DFT results

α-cristobalite SiO2(101) with 4.9 single silanols per nm², C atom (in a molecule with no bond to the surface; bonded to H and 2 C) of intact adsorbed 2,2,6,6-tetramethyl-3,5-heptanedione (enol), coverage 0.61 per nm²
functional: PBEsol ΔSCF on r²SCAN+rVV10 geometries
remark: not checked against measurements
core-level C 1s binding-energy shift (relative to C bonded to H and 2 C in gaseous Hthd): 0.44 eV